compound, symmetry, system, functional, remark, result, lab value
zinc-blende GaN, "F4̄3m, #216", "under biaxial strain of +3% in the (110) plane, other dimensions fixed", r2SCAN, -, calculated band gap E_g 1.60 eV, "unstrained GaN (cubic, F-43m): band gap = 3.3 eV"
O₄Sr₃V, "P2/c, #13", -, r2SCAN, -, largest local magnetic moment (spin contribution) 2.408 Bohr magnetons, -
Sn2GeSi7, R3m, -, PBEsol, -, "stiffness matrix element C44 42.28 GPa; ν_H 0.250; hardness (Vickers, empirical estimate) 6.722 GPa; longitudinal sound velocity v_l (polycrystalline) 6.032 km/s; isotropic aggregate V_S 3.482 km/s; θ_D from the mean sound velocity 405.2 K", -
SnPb5Si2, Amm2, -, r2SCAN, -, density 7.208 g/cm³; mean nearest-neighbour distance 2.761 angstrom; lattice parameter a 4.588 angstrom; unit-cell edge length b 9.055 angstrom; c lattice constant 13.43 angstrom; mean distance between the lead site and the 4 closest atoms 2.889 angstrom, -
Al₄Pt₅W, "P4/mmm, #123", -, LDA, doubtful: it includes the strain energy of another functional's geometry, ΔH_f -0.75 eV per atom, -
InKO₈W₂, "P3̄m1, #164", in the unit cell of RbInW₂O₈, Hartree-Fock, -, calculated direct band gap 14.26 eV, -
TaPt, P4/nmm, -3% biaxial strain in the (100) plane, optB88-vdW, -, calculated band gap E_g 0.00 eV, "unstrained TaPt (phase not stated): band gap = 0 eV (a metal, no gap)"
BaCe₂Se₃, "P3̄m1, #164", -, PBEsol, without LO-TO splitting, highest Γ-point phonon frequency 192 1/cm, -